Formula  Space group  Theory  Energy of formation [eV/atom]
Sc3NiCu2  Cmmm  r2SCAN+rVV10  -0.3
BaAg2SiSe4  I222  r²SCAN  -0.9